Simulation summary

C10H8Dy2N4O14S (space group C2/c); r²SCAN+rVV10; formation energy: -1.2 eV per atom
LaPO (space group Cmcm); DFT-r2SCAN; formation energy: -2.5 eV per atom
FrRb2Au3 (space group P4/mmm); DFT-r2SCAN; formation energy: -0.3 eV per atom
Ba2Pd2Al3 (space group C2/m); DFT-r2SCAN; formation energy: -0.6 eV per atom
Zn6Ga5 (space group C2/m); DFT-r2SCAN; formation energy: 0.1 eV per atom
RuIrTe4 (space group P2/m); DFT-r2SCAN; formation energy: -0.3 eV per atom
C13H9Cl2N5 (space group P-1); r²SCAN+rVV10; formation energy: 0.0 eV per atom
Ba2PdZn4Si3 (space group P-4m2); DFT-r2SCAN; formation energy: -0.4 eV per atom
YFeNiP2 (space group I-4m2); DFT-r2SCAN; formation energy: -1.0 eV per atom
Rb2NaPaS4 (space group P2/m); r²SCAN+rVV10; formation energy: -1.7 eV per atom
NpPd5Al2 (space group I4/mmm); DFT-r2SCAN; formation energy: -0.9 eV per atom
PtSiAs (space group Pbca); DFT-r2SCAN; formation energy: -0.6 eV per atom
KSn2(PO4)3 (space group R-3); DFT-r2SCAN; formation energy: -2.3 eV per atom
Y3CTe2 (space group C2/c); r²SCAN+rVV10; formation energy: -1.2 eV per atom
ScIrZn2 (space group Pmmn); DFT-r2SCAN; formation energy: -0.6 eV per atom
PbCu(CO3)2 (space group P-1); DFT-r2SCAN; formation energy: -1.3 eV per atom
Cs6H2Br3F (space group C2/m); r²SCAN+rVV10; formation energy: -1.6 eV per atom
Pr3Ni13B2 (space group P6/mmm); DFT-r2SCAN; formation energy: -0.3 eV per atom
Y2Cu (space group I4/mmm); DFT-r2SCAN; formation energy: -0.1 eV per atom
Hf6RhIn2 (space group P-62m); DFT-r2SCAN; formation energy: -0.4 eV per atom
Mg4Ag3In2 (space group C2/m); DFT-r2SCAN; formation energy: -0.1 eV per atom
CuPd2F6 (space group P4_2/mnm); r²SCAN+U; formation energy: -1.6 eV per atom
potassium orthonitrate (space group Pnma); DFT-r2SCAN; formation energy: -1.2 eV per atom
Ca4Rh9Ga5 (space group R-3m); DFT-r2SCAN; formation energy: -0.7 eV per atom
SrPdCuSb2 (space group I-4m2); DFT-r2SCAN; formation energy: -0.6 eV per atom
NpPu2F8 (space group C2/m); r²SCAN+U; formation energy: -4.1 eV per atom
CaV(AsO4)2 (space group C2/m); r²SCAN+U; formation energy: -2.1 eV per atom
Mo3Rh2N (space group P4132); DFT-r2SCAN; formation energy: -0.3 eV per atom
Mo2Rh9Pd (space group P4/mmm); DFT-r2SCAN; formation energy: -0.2 eV per atom
Cs2AgGeCl5 (space group Cmc2_1); r²SCAN+rVV10; formation energy: -1.5 eV per atom
Rb2Ag2ZrSe3S (space group P1); r²SCAN+rVV10; formation energy: -1.1 eV per atom
Li2HgBr4 (space group I-4); r²SCAN+rVV10; formation energy: -1.2 eV per atom